AlFe7 (001) [#139]; RPBE; E_ad of N using RPBE -1.03 eV
Zn3Pd [#139]; r2SCAN; shear modulus 41 GPa; Young's modulus E 111 GPa
Cu2Y2Ge3 [#63]; r2SCAN+rVV10; total magnetic moment per atom 0.00 μ_B/atom
ScNH3Cl3 [#2]; r2SCAN; formation energy from the elements -1.47 eV/atom
Hf3Se2 [#139]; r2SCAN+D4, harmonic; r2SCAN frequency of the lowest optical mode at Γ (negative values denote imaginary frequencies) 72 cm^-1; max. phonon frequency at q = 0 (r2SCAN, without NAC) 195 cm^-1; lowest cell-doubling phonon frequency (r2SCAN, negative if imaginary) 22 cm^-1; r2SCAN most negative phonon frequency (0 if no imaginary modes) 0 cm^-1; highest r2SCAN phonon frequency 214 cm^-1; mean vibrational frequency from the r²SCAN functional 141 cm^-1
Zn2As2O7 [#12]; HSE06; formation energy from the elements -1.39 eV/atom
Cu4GeP8 [I41/a], (121) surface; r2SCAN+rVV10; surface formation energy 0.99 J/m²
GaCd2CuTe4 (110) [#121]; r2SCAN+rVV10; semi-local DFT electron affinity (EA) 4.30 eV; ionization potential (semilocal DFT) 5.09 eV
ordered Sr0.5Ca0.5O2 [#12]; r2SCAN+rVV10; density 3.95 g/cm3; decomposition energy ΔE_d (compound minus competing phases) 39 meV atom⁻¹; cohesive energy 4.75 eV/atom
AgNdAs2 (112) [#129]; RPBE (remark: on (112), nearest to Ag and As); DFT-RPBE H2 dissociation barrier starting from the gas-phase molecule 0.84 eV; H2 dissociation TS energy (RPBE) 0.84 eV; RPBE dissociative adsorption energy of H2 (adjacent fragments) -0.19 eV
YRbP2O7 (001) [#14]; r2SCAN; surface formation energy 0.51 J/m²
AuPd2Te6 (0001) [#162]; optB86b-vdW; workfunction 4.95 eV
CoSr3ON2 [#123]; r2SCAN; density 4.78 g/cm3; decomposition energy ΔE_d (compound minus competing phases) 8 meV atom⁻¹; cohesive energy 4.55 eV/atom
Mn2VB4 [#71]; r2SCAN; density 5.94 g/cm3; decomposition energy ΔE_d (compound minus competing phases) -13 meV atom⁻¹; cohesive energy 5.76 eV/atom; D(E_F) 0.25 per eV per atom
Co23Zr6 [#225]; r2SCAN; shear modulus 88 GPa; Young's modulus E 226 GPa
ScTi2O5 [C2/c]; r2SCAN; density 4.12 g/cm3; decomposition energy ΔE_d (compound minus competing phases) 17 meV atom⁻¹; cohesive energy 6.88 eV/atom; D(E_F) 0.19 per eV per atom